Simulation summary

Calculations on an In atom (bonded to 5 O at 2.08 to 2.20 Å) in amorphous multicomponent oxide with In, Ga and Zn cations in a mole ratio of 2:1:1 (quenched structure 6, no defects) with LAK on r2SCAN geometries (remark: such values missed their lab check, which had only other elements; a learned potential made the glass) yield a ¹¹⁵In nuclear quadrupole coupling constant (C_Q) of 73 MHz.
With r2SCAN, we obtain for an In atom (bonded to 5 O at 2.06 to 2.26 Å) (the lower in coupling of 2 such) in amorphous InGaZnO4 (cooled at 3 K/ps) (defect-free, quenched sample 1) (remark: such values missed their lab check, which had only other elements; a learned potential made the glass) a ¹¹⁵In nuclear quadrupole coupling constant (C_Q) of 48 MHz and an electric field gradient asymmetry parameter of 0.51.
Calculations on an In atom (bonded to 6 O at 2.10 to 2.34 Å) in amorphous multicomponent oxide with In, Ga and Zn cations in a mole ratio of 5:1:3 (quenched structure 4, no defects) with HSE06 on r2SCAN geometries (remark: such values missed their lab check, which had only other elements; a learned potential made the glass) yield a ¹¹⁵In nuclear quadrupole coupling constant (C_Q) of -161 MHz.
Calculations on an In atom (bonded to 5 O at 2.07 to 2.20 Å) in amorphous multicomponent oxide with In, Ga and Zn cations in a mole ratio of 4:2:3 (quenched structure 6, no defects) with r2SCAN (remark: such values missed their lab check, which had only other elements; a learned potential made the glass) yield a ¹¹⁵In nuclear quadrupole coupling constant (C_Q) of 244 MHz and an electric field gradient asymmetry parameter of 0.17.